Computed values

PBEsol predicts that hexagonal FeInO3 (at 6 GPa) (remark: not the ground state) has a density of states within about 0.2 eV of the Fermi energy of 0.655 states/eV per atom, a spin polarization near the Fermi level of -83.78 % and a largest atomic spin magnetic moment of 2.265 μ_B.